Calculated properties

SrCaBi4O8 [No. 8]
functional: r²SCAN+D3(BJ)
Sr–neighbour distance averaged over the 7 closest atoms: 2.589 Å
Ca–neighbour distance averaged over the 7 closest atoms: 2.526 Å